* surface reaction HCOOH* → COOH* + H* over Ru(10$\bar{1}$5) at a Me-amd coverage of 2.4 per nm², 1.69 nm² cell, Me-amd: N,N'-dimethylacetamidinate: harmonic transition-state theory on r2SCAN+rVV10//rev-vdW-DF2 (remark: the same calculation in rev-vdW-DF2 missed its lab check on clean surfaces' barriers; any barrier to entering the layer is left out; no saddle, as the path falls straight to the products) common logarithm of the reaction probability per surface collision from the gas phase at 300 °C, layer blocking not included 0.0